Computed values

At the r²SCAN+rVV10 level, HfO2 (polar orthorhombic Pca2₁) doped with In on 6.25% of the cation sublattice and charge-balanced by vacancies on 1.56% of O sites (stress-free, one Hf30In2O63 SQS, homogeneous ferroelectric reversal along the tetragonal-mediated path) shows a transition-state cell volume normalized per cation site of 33.20 Å3 and a calculated E_gap (at the transition state) of 4.09 eV.
According to HSE06-D3(BJ)//r²SCAN+rVV10, the reaction C6H11* + H2O → C6H12O + H* at a full inhibitor layer of 3-hexyne (bound by hexyne + H* → C6H11*; 2.8 per nm²) on Cu2O(100) surface bearing 5.6 bridging OH groups per nm², representing the native oxide of copper (surface cell area 1.43 nm²) (remark: r2SCAN+rVV10 missed its lab check on layers' densities and losses) has a reaction energy with the products still adsorbed, referenced to the separated reactants of -0.37 eV, an overall reaction energy, separated reactants to separated products of 1.58 eV, a reaction energy from the separated reactants to the separated products, with the surface annealed of 0.40 eV and a product desorption energy of 1.95 eV.
At the PBEsol level, H at an interstitial site in a stack of orthorhombic Hf0.5Zr0.5O2 between two W(001) contacts (at interface 2, 1.5 Å away from the last atomic plane of the electrode, 7.5×10¹³ cm⁻²) (remark: one site in one model; not checked against measurements) shows a defect formation energy at the electrode Fermi level, referenced to H2 molecules of -0.91 eV.
At the ωB97X-D3(BJ) level, gaseous SiH2(OSiH3) (name: dihydrido(siloxo)silicon) shows a central Si partial charge (Hirshfeld) of 0.31 e, a Hirshfeld atomic charge of each terminal H bound to the Si centre of -0.07 e, a Hirshfeld charge on the siloxo ligand of -0.17 e, a Hirshfeld spin population on the central Si atom of 0.78, a Hirshfeld spin population per terminal H on the central Si of 0.06 and a Hirshfeld spin population on the siloxo ligand of 0.10.
At the DD-r²SCAN + one-dimensional multiphonon theory with HSE06 coupling level, a Mo_{Hf} center in m-HfO2 (overall spin moment 1 μB when the defect charge is -3, 0 μB when it is -4, metastable arrangement when it is -3) (remark: one charge is never the lowest (negative U); the repulsion is overstated; such values missed their lab check badly, and real capture can be far faster) shows a direct multiphonon electron capture cross-section at 300 K, charge state -3 of 1.1e-21 cm².
At the RPBE//rev-vdW-DF2 level, the dissociation of adsorbed CH2CH(CH2)OH into adsorbed CH2C(CH2)OH and H on Ir(111) shows an activation energy from the adsorbed reactant of 0.45 eV.
At the PBEsol level, 6.25 cat% Al-doped polar orthorhombic HfO2 (Pca21) with charge-compensating vacancies on 1.56% of the oxygen sites and dopants sequentially filling neighboring cation layers perpendicular to the c axis (crossing pathway (O through the cation planes, via Pbcm), uniform ferroelectric switching in a Hf30Al2O63 supercell at zero stress) (remark: not checked against measurements) shows a transition-state energy for polarization switching, relative to the initial polar state of 139.5 meV per formula unit, an energy of the switched state referenced to the as-built state, dopants staying on the same sites of -0.1 meV per formula unit and a half of the polarisation reversal 2P_s along the c-axis of 69.6 μC/cm².
According to ωB97M-V/SMD//B3LYP-D4 with no outer waters, aqueous [GeF4]²⁻ (seesaw, singlet) has a lowest Ge–F WBI of 0.37 and a max. WBI(Ge–F) of 0.54.
According to PBEsol, calcium- and zirconium-codoped wurtzite AlN, with 8.33% and 8.33% of cation sites occupied, respectively ((0001) film, equibiaxial strain -2%, one SQS realization (Al40Ca4Zr4N48), single polarization domain) (remark: not checked against measurements) has a piezoelectric tensor component e33 of 1.35 C/m2, a piezoelectric tensor component e31 of -0.76 C/m2, a piezoelectric tensor component e15 of -0.54 C/m2 and a substrate-clamped piezoelectric coefficient (e31,f) of -1.28 C/m2.
According to RPBE-D3//r²SCAN+rVV10, the S adatom on hydroxylated monoclinic ZrO2(-111) with 4.5 bridging OH per nm² (areal density of adsorbates: 0.75 nm⁻²) (remark: not checked against measurements) has an energy of adsorption, negative when adsorption is favorable of -2.00 eV.
At the HSE06 on r²SCAN geometries level, an O atom (bonded to 2 In, 1 Ga and 1 Zn at 1.94 to 2.28 Å) in low-density a-InGaZnO4 model with ρ = 5.24 g·cm⁻³ (pristine, quenched model 2) (remark: such values missed their lab check; a learned potential made the glass) shows a C_Q(¹⁷O) of 2.55 MHz.
At the BEEF-vdW on rescaled rev-vdW-DF2 geometries level, F in place of one Si atom 0.4 Å below the Si-terminated TaSi2(10-12) surface (F relaxes off the site) (remark: the same calculation in rev-vdW-DF2 missed its lab check on pure metals) shows a formation energy of substitutional F on the Si site relative to HF(g) − 1/2 H2(g) and Si(s) of -0.75 eV and a seg. energy (ref. like site at depth 4.2 Å, negative favors this site) of -3.93 eV.
At the RPBE level, a single adatom of Cu at a step of type A (square microfacet) on Ni(111) shows a distance to the closest Ni atom at the foot of the step of 2.45 Å, a qB at the foot of the step of 0.04 e and an unsigned Hirshfeld atomic spin moment at the foot of the step of 0.01 μB.
According to r²SCAN+rVV10 on r²SCAN geometries, interstitial Ir in a-SiN:H with 20 at.% H (charge 0 e, most stable site in each amorphous cell, cell-averaged) (remark: not checked against measurements; the glass is a bond-switching model) has an insertion energy relative to bulk Ir of 1.59 eV and an insertion energy relative to an isolated Ir atom of -5.98 eV.
According to ωB97M(2)//PBE0-D3(BJ), the gas-phase reaction Ir(hfac)(chd) + H2 → IrH(chd) + Hhfac (chd: 1,3-cyclohexadiene, hfac: hexafluoroacetylacetonato) (remark: not checked against measurements; the saddle lies below the separated products; oxidative addition wasn't searched) has a Δ‡H (one step, 298 K, from separated reactants) of 104.3 kJ mol⁻¹.
According to scalar-relativistic ωB97M-V, the Kr + Pd system (two neutral atoms in free space) (lowest electronic state found, relative to the separated-atom limit) (remark: not checked against measurements) has an interatomic potential at 2.2 Å of 0.396 eV and an interatomic potential at 2.4 Å of -0.034 eV.
At the LAK with a full core hole on r²SCAN geometries level, an O atom (neighbours In at 2.05 Å (which has 5 O), In at 2.09 Å (5 O), In at 2.17 Å (5 O); 2.78 Å from the defect) at an O vacancy (charge +2; the missing O was bonded to 4 In; nearest metals In at 2.1 Å, In at 2.2 Å, In at 2.9 Å, In at 3.0 Å and In at 3.9 Å) in glassy In2O3 (remark: such values missed their lab check; a learned potential made the glass) shows an oxygen K-edge absorption threshold shift ΔE relative to the same atom in the absence of the defect of -0.11 eV and a shift of the intensity-weighted mean energy of the O K-edge absorption vs. the same atom with the defect absent of 0.07 eV.
At the transition-state theory on r²SCAN-D4//PBE0-D3(BJ) level, the gas-phase reaction AsH2Me → AsH + CH4 (remark: not checked against measurements; the products need a change of spin) shows a log10 k∞ (s⁻¹) at 200 °C of -9.0, a log10 k∞ (s⁻¹) at 300 °C of -5.1 and a log10 k∞ (s⁻¹) at 400 °C of -2.3.
According to PBEsol, an isolated Cu adatom on Ru(0001) whose top layer contains Pb at a fraction of 1/4 (remark: the same calculation in r2SCAN+rVV10 missed its lab check on metal adatoms; the added element's arrangement is assumed) has an adatom adsorption energy, E_ads = E(slab+atom) − E(slab) − E(atom) of -3.324 eV.
According to binary-encounter-Bethe (BEB) theory on Hartree-Fock orbitals with an ωB97M-V threshold, gaseous Cr(OH) (name: hydroxochromium) (remark: not checked against measurements; Hartree-Fock's electronic state may differ from DFT's) has a total ionization cross section at an incident electron energy of 8 eV of 0.0787 Å², a total ionization cross section at an incident electron energy of 10 eV of 0.472 Å², a total ionization cross section at an incident electron energy of 12 eV of 0.826 Å², a total ionization cross section at an incident electron energy of 15 eV of 1.54 Å², a total ionization cross section at an incident electron energy of 20 eV of 2.70 Å² and a total ionization cross section at an incident electron energy of 30 eV of 4.16 Å².
At the HSE06 on r²SCAN+rVV10 geometries level, polar orthorhombic (Pca21) HfO2 with Ca on 3.12% of the cation sites and compensating vacancies on 1.56% of the O sites ((001) film at +1% biaxial strain, one quasi-random Hf31CaO63 cell, uniform polarization reversal with the polar and spacer layers swapping roles) shows a calculated E_gap (at the transition state) of 5.19 eV.
According to rev-vdW-DF2, BH adlayer on the Mo(110) surface (supercell area of 1.12 nm²) has an E_f per adsorbate at 22.3 nm⁻² (average, referenced to BH3(g) and H2(g)) of -1.52 eV.
At the HSE06 on r²SCAN+rVV10 geometries level, wurtzite Al0.75Sc0.25N with 4.17% B on the cation sublattice (zero stress, one Al34Sc12B2N48 SQS supercell, best unconstrained minimum-energy path found for switching 48 f.u.) shows a calculated E_gap (at the transition state) of 4.04 eV.
At the HSE06 on r²SCAN geometries level, an O atom (bonded to 1 Ga and 3 Zn; 2.94 Å from the defect) at an O vacancy holding two H (charge 0; as two H on metals; the missing O was bonded to 1 Ga and 2 Zn; nearest metals Zn at 1.8 Å, Zn at 1.9 Å, Ga at 2.4 Å, Zn at 3.3 Å and Ga at 3.3 Å) in amorphous InGaZnO_x (In/Ga/Zn molar ratio 1/1/4) (remark: such values missed their lab check; a learned potential made the glass; the sign means little, as η is near 1) shows a C_Q(¹⁷O) of -2.49 MHz.
At the PBE0-D3(BJ)//ωB97X-D3(BJ) level, the gas-phase dissociative electron attachment e⁻ + InH(OMe) → In(OMe)⁻ + H (remark: not checked against measurements) shows a thermochemical reaction threshold ΔE(0 K) of 0.64 eV.
At the HSE06 level, a Si atom (bonded to 4 O at 1.59 to 1.65 Å; 2.2 Å into the amorphous SiO2 from the Si/SiO2 interface at the channel's lower face) in a stack of HfO2/SiO2 (La-doped) on Si(001) (remark: one small model of the interface) shows a ground-state intrinsic atomic orbital (IAO) charge on the silicon atom of 1.80 e.
At the RPBE on r²SCAN geometries level, vacancy-assisted Sn migration in tetragonal TiAl3 (I4/mmm) (replacing aluminum, with an aluminum-site vacancy as its partner) (remark: the same calculation in r2SCAN missed its lab check; an upper bound) shows an activation energy for diffusion with a frozen-in vacancy concentration of 0.60 eV.
According to r²SCAN+rVV10, the reaction O-H* + MoO2Cl2 → O-MoO2Cl* + HCl at a full inhibitor layer of (dimethylamino)trimethylsilane (bound by SiMe3(NMe2) + H* → SiC3H9* + C2H7N; 3.9 per nm²), less one molecule per cell, on non-crystalline Ta2O5 with 4.7 surface OH groups per square nanometer (surface cell area 1.27 nm²) (remark: one patch of a glass that a learned potential made; the slab has a lower form) has a q_Bader of the reacting O atom at the transition state of -1.19 e, a q_Bader of the reacting H atom at the transition state of 0.49 e, a q_Bader of the reacting Mo atom at the transition state of 2.56 e and a q_Bader of the reacting Cl atom at the transition state of -0.55 e.
At the ωB97M(2)//PBE0-D3(BJ) level, the gas-phase reaction GaCl2(NMe2) → GaHCl2 + MeN=CH2 (remark: not checked against measurements) shows a ΔH^‡(298 K), single step of 187.0 kJ mol⁻¹.
At the PBEsol level, Rh vacancy in Rh (Fm-3m) (remark: the same calculation in r2SCAN missed its lab check on diffusion in compounds, but not in pure metals) shows a diffusion barrier of 2.02 eV and an activation energy of diffusion, formation plus migration of 4.08 eV.
According to PBEsol, the band of the scissor of NH2 bonded to Si (one mode per cell) at the reacting site before the step N-H* + SiMe3(NMe2) → N-SiMe3* + HNMe2 on α-cristobalite SiO2(101) with 4.9 NH2 per nm² (1.6 nm² cell) (remark: such values missed their lab check in r2SCAN+rVV10; one of several forms of this termination) has a ν̃_harm of 1502 1/cm.
According to LDA on PBEsol geometries, random substitution of tantalum by silicon in cubic TaN (Fm-3m) (defect-to-lattice-site ratio 2.9:100, corresponding to 6% of the tantalum positions) (remark: the perfect host distorts too) has a DOS at EF of 0.30 states/(eV atom).